{"compound": "[Zr(C6H5O)(OH)3(H2O)2](aq)", "system": "distorted octahedral, singlet, ligand bound by 1 phenolic O; ligand, in any protonation state: phenolate", "method": "ωB97M-V/SMD//B3LYP-D4 with no outer waters", "Wiberg bond order from Zr to the ligand's phenolic O": 0.69, "lowest Wiberg bond order from Zr to hydroxide": 0.81, "highest Wiberg bond order from Zr to hydroxide": 0.83, "Wiberg bond order from Zr to water": 0.26}